DFT results

With r²SCAN, we obtain for Nb5VMo6Si4 (niobium vanadium molybdenum silicide) (space group C2) a volume of 15.2 Å³ per atom.
Calculations on La2RhFeSi4 (lanthanum rhodium iron silicide) (space group Pm) with MACE-MPA-0 (machine-learned potential) yield a volume of 18.6 Å³ per atom.
Calculations on the Ta-Pd compound TaPd8 (space group I4/mmm) with PET-MAD-S 1.6 (machine-learned potential) yield a volume of 15.1 Å³ per atom.
Calculations on Ba2CdAsBi (space group Cmc21) with r²SCAN yield a volume of 36.4 Å³ per atom.